Q: What does rev-vdW-DF2 give for rhombohedral ScBi3S6 (space group R-3, No. 148) (remark: doubtful: it includes the strain energy of another functional's geometry)?
A: The formation energy is -0.83 eV per atom.